Simulation summary

With HSE06-D3(BJ)//r2SCAN+rVV10, we obtain for the etch step (*Si)2(*SiH)SiH + F2(g) → (*Si)(*SiH)SiHF + *SiF (F2 breaking the Si-Si back bond; doped with As; As in place of a subsurface Si, two bonds from the site) on (2×1) Si(100) with one hydrogen atom chemisorbed on each atom of the surface dimers (1.18 nm² surface cell) (remark: not checked against measurements; a state is metallic, and so sensitive to the k-mesh; for very heavy doping, and the dopant's effect is uncertain by about 0.1 eV; its electronic state is in doubt) a reaction energy from separated reactants to product of -6.60 eV.
Calculations on the reaction SiF4* → SiF3* + F* on Ru/Si-terminated CsCl-type RuSi(110) precovered with 3.1 Cl per nm² (surface cell area 0.97 nm²) with rev-vdW-DF2 (remark: not checked against measurements) yield an energy of reaction with all species adsorbed separately of -0.40 eV.
Calculations on the etch step (*N)2SiF2 + HF(g) + HF(g) → (*N)SiF3 + *NH + HF(g) (HF breaking the Si-N back bond, with a second HF as the proton's relay; once the site has reacted with 1 HF) on Si3N4 (amorphous, surface NH2: 4.3 nm⁻², surface NH: 4.3 nm⁻²) (1.16 nm² slab cell, reaction at the Si with starting bonds of 1.59 and 1.61 Å to F and 1.73 and 1.75 Å to N, of which the 1.73 Å one is cleaved) with RPBE//r2SCAN+rVV10 (remark: not checked against measurements; one patch of a glass that a learned potential made; one site of one small amorphous model; the surface is metastable, as it has a lower form) yield an overall reaction energy at the best site identified (reactants and products both separated) of -1.15 eV.
Calculations on the reaction Zr-O + H2 → Zr-H + H-O of one molecule with one Zr-O bond in Zr2Al2O7 in non-crystalline form (minimum over the sampled bonds of this type) with PBE0-D3(BJ) on r2SCAN+rVV10 geometries (remark: the same calculation in r2SCAN+rVV10 missed its lab check on reaction energies; a learned potential made the glass; the search is unsure in glasses with a metal; the attacked bond doesn't fully break) yield a ΔE_r with respect to the isolated gas molecule and the empty glass host (exothermic if < 0) of 0.40 eV.
Calculations on the reaction PH2* → PH* + H* (decomposition of an adsorbed fragment; the group's H moves to a surface As atom that is three or more bonds from its site) at two bonded surface atoms (In-PH2 and As-H) on otherwise unpassivated InAs(110) surface (1.57 nm² surface cell) with rev-vdW-DF2//r2SCAN+rVV10 (remark: not checked against measurements; the surface rearranged as it relaxed) yield an energy of reaction of 1.10 eV.
Calculations on the reaction cyclo[C(CHCH2)CH(O)CHCHCH]* + O* → cyclo[C(CHCH)CH(O)CHCHCH]* + OH* on Rh(100) with r2SCAN+rVV10//rev-vdW-DF2 (remark: not checked against measurements) yield an energy of reaction with all species adsorbed separately of -0.10 eV.
Calculations on the reaction TiCl4 → TiCl3* + Cl* (dissociative adsorption) on bare AlN(10-10) (0.93 nm² cell) with HSE06-D3(BJ)//r2SCAN+rVV10 (remark: not checked against measurements; other bonds change too) yield a reaction energy relative to the separated reactants of -4.64 eV.
Calculations on the reaction Mo(cyclo[CCHCHCHCH])* → Mo* + cyclo[CCHCHCHCH]* on Mo/N-terminated β-Mo2N(001) with optB88-vdW//rev-vdW-DF2 (remark: this method puts whole depositions too far uphill) yield an energy of reaction with all species adsorbed separately of 0.58 eV.
With HSE06-D3(BJ)//r2SCAN+rVV10, we obtain for the etch step (*Ge)SiF3 → *GeF + SiF2(g) (SiF2 leaving) on H-terminated Ge(111) (one H per surface Ge atom) (1.25 nm² surface cell) (remark: r2SCAN+rVV10 missed its lab check on desorption) a reaction energy to separated products of 3.11 eV and a desorption energy E_des of the volatile product of 0.41 eV.
Calculations on the reaction Si2H6* → 2 SiH3* on Ru(0001) precovered with 2.5 acac per nm² (1.59 nm² cell, acac: acetylacetonate) with rev-vdW-DF2 (remark: not checked against measurements; an adsorbate has partly split; an adsorbed state may be short-lived; it may split as it lands) yield an energy of reaction with all species adsorbed separately of -0.25 eV.
Calculations on the etch step (*Ge)2(*SiH)Ge• + FNO(g) → (*Ge)2(*SiH)GeF + NO(g) (the dangling bond taking F from FNO) on Si0.5Ge0.5(100)-(2×1):H (one H per dimer atom) (1.22 nm² surface cell) with RPBE//r2SCAN+rVV10 (remark: not checked against measurements; one random arrangement of the alloy) yield an energy of reaction from infinitely separated reactants to surface-bound products prior to desorption of -1.43 eV.
Calculations on the reaction Ti(CH3)Cl2* → TiCl2* + CH3* on Si/Ti-terminated C54-TiSi2(131) (axes a < b < c) with rev-vdW-DF2 (remark: this method puts whole depositions too far uphill) yield an energy of reaction with all species adsorbed separately of -0.16 eV.
With RPBE//rev-vdW-DF2, we obtain for H2(ads) → 2 H(ads) on Al/Sc-terminated Al3Sc(111), CH3 precoverage 8.6 nm⁻² (surface cell area 1.16 nm²) (remark: not checked against measurements) an energy of reaction with all species adsorbed separately of -0.59 eV.
With r2SCAN+rVV10//rev-vdW-DF2, we obtain for Al(CH3)2BrCl* → Al(CH3)2Br* + Cl* on the Al-terminated D0₂₃ ZrAl3(110) surface (remark: this method puts whole depositions too far uphill) an energy of reaction with all species adsorbed separately of -0.52 eV.
With rev-vdW-DF2 on r2SCAN+rVV10 geometries, we obtain for the reaction Si-O + HBr → Si-Br + H-O of one molecule with one Si-O bond in SiOCN (amorphous, 11 at% H, model formula Si40O40N18C10H14) (avg. over 3 typical bond sites) (remark: the same calculation in r2SCAN+rVV10 missed its lab check on reaction energies; the glass is a bond-switching model; many such bonds gave no path; at some sites the attacked bond doesn't fully break) a ΔE_r with respect to the isolated gas molecule and the empty glass host (exothermic if < 0) of 1.54 eV.
With r2SCAN+rVV10//rev-vdW-DF2, we obtain for the surface reaction of acac ligands with adsorbed CH3CH2OH to adsorbed Hacac and CH3CH2O on Pt(111) (Hacac: acetylacetone (enol), acac: acetylacetonate) (remark: not checked against measurements) an energy of reaction with all species adsorbed separately of 0.03 eV.
With optB88-vdW//rev-vdW-DF2, we obtain for the reaction SiH2Cl2* → SiHCl2* + H* on Ni-terminated δ-Ni2Si(100) (axes b < a < c) precovered with 2.9 PF3 per nm² (surface cell area 1.05 nm²) (remark: not checked against measurements; the layer rearranges into a higher form than its reference, and a lower one may exist; it may split as it lands) an energy of reaction with all species adsorbed separately of -0.29 eV.
Calculations on the elementary step SiBr3N(CH3)2* + * → SiBr2N(CH3)2* + Br* on Mo5Si3(110) with Si termination with RPBE//rev-vdW-DF2 (remark: not checked against measurements) yield an energy of reaction with all species adsorbed separately of -1.03 eV.
Calculations on the reaction CH3OH* → CH2OH* + H* on Mo(110) precovered with 3.6 PF3 per nm² (1.12 nm² cell) with r2SCAN+rVV10//rev-vdW-DF2 (remark: not checked against measurements) yield an energy of reaction with all species adsorbed separately of -0.46 eV.
Calculations on the reaction Ir(C2H4)2(Cp)* → Ir(C2H4)(Cp)* + C2H4* on Ir(211) with rev-vdW-DF2 (remark: this method puts whole depositions too far uphill; an adsorbate's ring lies on the surface, and has nearly left its metal) yield an energy of reaction with all species adsorbed separately of -0.57 eV.
With rev-vdW-DF2, we obtain for the reaction Ni(iPr-amd)* + H* → Ni* + HiPr-amd* on Al-terminated Ni2Al3(10-11) (HiPr-amd: N,N'-diisopropylacetamidine, iPr-amd: N,N'-diisopropylacetamidinate) (remark: this method puts whole depositions too far uphill) an energy of reaction with all species adsorbed separately of 0.46 eV.
With rev-vdW-DF2, we obtain for the elementary step Co(CH2CHCH2)(CO)3* + * → Co(CH2CHCH2)(CO)2* + CO* on Co(0001) (remark: this method puts whole depositions too far uphill; a ligand is bound by another atom than usual) an energy of reaction with all species adsorbed separately of -0.52 eV.
With optB88-vdW//rev-vdW-DF2, we obtain for the reaction CH2NC* → CHNC* + H* on Al/Ru-terminated RuAl(110) (remark: not checked against measurements) an energy of reaction with all species adsorbed separately of -0.07 eV.
With HSE06-D3(BJ)//r2SCAN+rVV10, we obtain for the reaction GaCl3(g) → GaCl2* + Cl* (dissociative adsorption; GaCl2 goes to the P atom and Cl to the In atom) at two bonded surface atoms (bare In and bare P) on clean InP(111)A-2×2 (1.80 nm² cell) (remark: not checked against measurements; other bonds change too) a reaction energy relative to the separated reactants of -3.17 eV.
Calculations on the elementary step CHCNH* → CHCN* + H* on the Al/Cu-terminated θ-CuAl2(101) surface with rev-vdW-DF2 (remark: not checked against measurements) yield an energy of reaction with all species adsorbed separately of -0.21 eV.
With optB88-vdW//rev-vdW-DF2, we obtain for SiHCl3* ⟶ SiCl3* + H* on the Si-terminated ZrSi2(021) surface (c < a < b) (remark: not checked against measurements) an energy of reaction with all species adsorbed separately of -1.21 eV.
Calculations on the reaction O-H* + SiH2Cl2 → O-SiH2Cl* + HCl (first ligand exchange) on hydroxylated bixbyite In2O3(111), with 3.4 bridging OH per nm² (1.78 nm² cell) with RPBE//r2SCAN+rVV10 (remark: not checked against measurements) yield an energy of the separated products relative to the separated reactants for the best site identified of -0.09 eV.
Calculations on the reaction Si3H8* → SiH3SiH2SiH2* + H* on Si-terminated tetragonal MoSi2(112) precovered with 3.6 (Cp) per nm² (1.65 nm² cell) with RPBE//rev-vdW-DF2 (remark: not checked against measurements; the layer rearranges into a higher form than its reference, and a lower one may exist; the search may have missed a lower arrangement of the layer) yield an energy of reaction with all species adsorbed separately of 0.59 eV.
Calculations on SiBr2Cl* dissociation into SiBr2* + Cl* on ScSi(010) (Sc/Si termination, c < a < b setting) with optB88-vdW//rev-vdW-DF2 (remark: not checked against measurements) yield an energy of reaction with all species adsorbed separately of -1.30 eV.
With rev-vdW-DF2//r2SCAN+rVV10, we obtain for the reaction Si2Cl6 → SiCl3* + SiCl3* (dissociative adsorption; SiCl3 = trichlorosilyl) on bare GaN(10-10) (0.99 nm² supercell) (remark: not checked against measurements) a reaction energy relative to the separated reactants of -2.71 eV.
With PBE0-D3(BJ) on r2SCAN+rVV10 geometries, we obtain for the reaction Se-Se + H2O → Se-OH + H-Se of one molecule with one Se-Se bond in As2Se3 in non-crystalline form (at a representative 2.37 Å bond whose attacked Se binds 1 Se and 1 As and whose leaving Se binds 1 Se and 1 As at 101° to the bond) (remark: the same calculation in r2SCAN+rVV10 missed its lab check on reaction energies; a learned potential made the glass) a ΔE_r with respect to the isolated gas molecule and the empty glass host (exothermic if < 0) of 1.14 eV.
With r2SCAN+rVV10, we obtain for the reaction SiH2* → SiH* + H* (further dissociation; following SiH4 → SiH3* + H* and then SiH3* → SiH2* + H*; the grafted Si is bonded to three Cu of the surface) on clean Cu(111) (0.88 nm² surface cell) (remark: not checked against measurements) an energy of reaction of -0.03 eV and a reaction energy to the product, at the best site found of -0.16 eV.